DFT results

## Mo₅B₂Si (space group I4/mcm, tetragonal)
PBE results
N(E) within ~0.4 eV of EF: 0.609 states/eV per atom

## Fe₃Ni₃O₈ (space group Imm2, orthorhombic), uniaxially strained by +1.6% along [001]
PBEsol results
remark: doubtful
magnetic moment: 0.43 μ_B/atom